Q: What does r²SCAN+D3(BJ)-ATM give for a S_N center (next to 6 Y) in YScN2 (P-3m1) (1 in 24)?
A: The substitutional energy is 0.63 eV.